{"compound": "amorphous InGaZnO4 (cooled at 270 K/ps)", "system": "Zn atom (bonded to 5 O; 3.89 Å from the defect) at an O vacancy holding two H (charge 0; as two H on metals; the missing O was bonded to 3 Zn; nearest metals Zn at 1.6 Å, Zn at 2.1 Å, Zn at 2.3 Å, Zn at 3.1 Å and In at 3.7 Å)", "method": "HSE06 on r2SCAN geometries", "remark": "such values missed their lab check; a learned potential made the glass", "quadrupole coupling C_Q of ⁶⁷Zn [MHz]": -9.7}
{"compound": "reaction MoCp2* + O* → Mo(cyclo[CCHCHCHCH])(Cp)* + OH* on Mo(321)", "method": "harmonic transition-state theory on optB88-vdW//rev-vdW-DF2", "remark": "the same calculation in rev-vdW-DF2 missed its lab check on barriers; the barrier may be far too high, as the path may not begin at the reactant's lowest pose", "log10 of the forward rate constant in s⁻¹ (200 °C, per site at unit coverages)": -4.3, "log10 of the forward rate constant in s⁻¹ (300 °C, per site at unit coverages)": -1.4, "log10 of the forward rate constant in s⁻¹ (400 °C, per site at unit coverages)": 0.7, "log10 of the backward rate constant in s⁻¹ (300 °C, per site at unit coverages)": -1.1}
{"compound": "amorphous mixed oxide of indium, gallium and zinc in the atomic proportions 4:1:1", "system": "In atom (neighbours O at 2.13, 2.17, 2.18, 2.23, 2.24 and 2.30 Å; nearest metal In at 3.17 Å), quenched structure 2, no defects", "method": "r²SCAN", "remark": "not checked against measurements; a learned potential made the glass", "initial-state In 1s binding-energy shift (relative to its element's mean in the defect-free film) [eV]": 0.05}
{"compound": "tetragonal Ru2Al3", "space_group": "I4/mmm", "method": "GGA-PBEsol", "remark": "not checked against measurements; uses lower magnetic states in which it wasn't relaxed", "Schottky defect formation energy per formula unit (defects far apart) [eV]": 10.76, "antisite pair formation energy (defects far apart) [eV]": 3.68, "Ru Frenkel pair formation energy (defects far apart) [eV]": 8.15, "Al Frenkel pair formation energy (defects far apart) [eV]": 7.37}